DFT results

When monoclinic AlAuCa2 [P21/m] is calculated with r²SCAN, the ε″ (interband, 0.5 eV) is 96, the ε″ (interband, 0.75 eV) is 44, the ε″ (interband, 1 eV) is 24, the ε″ (interband, 1.25 eV) is 16, the ε″ (interband, 1.5 eV) is 14 and the ε″ (interband, 2 eV) is 8.0. We ran r²SCAN on Pd2ZrAl [P4/mmm] and found that its ε″ (interband, 0.5 eV) is 41, its ε″ (interband, 0.75 eV) is 24, its ε″ (interband, 1 eV) is 24, its ε″ (interband, 1.25 eV) is 27, its ε″ (interband, 1.5 eV) is 20 and its ε″ (interband, 2 eV) is 11. We ran r²SCAN on orthorhombic Au4YSi2 [Cmmm] and found that its ε″ (interband, 0.5 eV) is 49, its ε″ (interband, 0.75 eV) is 43, its ε″ (interband, 1 eV) is 32, its ε″ (interband, 1.25 eV) is 26, its ε″ (interband, 1.5 eV) is 18 and its ε″ (interband, 2 eV) is 16. We ran r²SCAN on rhombohedral Ga4ZnPt2 [R-3m] and found that its ε″ (interband, 0.5 eV) is 77, its ε″ (interband, 0.75 eV) is 64, its ε″ (interband, 1 eV) is 41, its ε″ (interband, 1.25 eV) is 24, its ε″ (interband, 1.5 eV) is 14 and its ε″ (interband, 2 eV) is 9.4. We ran r²SCAN on hexagonal In6PtGe2 [P-62m] and found that its ε″ (interband, 3 eV) is 14 and its ε″ (interband, 5 eV) is 3.9. When rhombohedral NbZr3C4 [R-3m] is calculated with r²SCAN, the ε″ (interband, 0.5 eV) is 41, the ε″ (interband, 0.75 eV) is 20, the ε″ (interband, 1 eV) is 13, the ε″ (interband, 1.25 eV) is 10, the ε″ (interband, 1.5 eV) is 9.8 and the ε″ (interband, 2 eV) is 13. When orthorhombic Mg10LaSr [Pmmm] is calculated with r²SCAN, the ε″ (interband, 3 eV) is 7.1 and the ε″ (interband, 5 eV) is 1.7. We ran r²SCAN on tetragonal SnPd6Nb [P4/mmm] and found that its ε″ (interband, 0.5 eV) is 22, its ε″ (interband, 0.75 eV) is 35, its ε″ (interband, 1 eV) is 60, its ε″ (interband, 1.25 eV) is 46, its ε″ (interband, 1.5 eV) is 42 and its ε″ (interband, 2 eV) is 35. We ran r²SCAN on trigonal Ni2Fe7 [P-3m1] and found that its ε″ (interband, 3 eV) is 14 and its ε″ (interband, 5 eV) is 5.9. We ran r²SCAN on orthorhombic IrV12Ge3 [Pmmm] and found that its ε″ (interband, 0.5 eV) is 118, its ε″ (interband, 0.75 eV) is 63, its ε″ (interband, 1 eV) is 54, its ε″ (interband, 1.25 eV) is 50, its ε″ (interband, 1.5 eV) is 46 and its ε″ (interband, 2 eV) is 31. We ran r2SCAN+rVV10 on LaRhBi2 [P4/nmm] and found that its ε″ (interband, 3 eV) is 10 and its ε″ (interband, 5 eV) is 8.5. We ran r²SCAN on monoclinic Pt3PdSb2 [C2/m] and found that its ε″ (interband, 3 eV) is 13 and its ε″ (interband, 5 eV) is 9.0.